Calculations on ordered Hf0.5Ti0.5Si [C2] with SevenNet-0 (machine-learned potential) yield an average volume per atom of 16.1 Å³ per atom.

With DFT (LDA), we obtain for the (001) surface of VMo11 [Immm] (19.8 Å film) an electronic density of states near the Fermi level (within about 0.2 eV) of 0.704 states/eV per atom.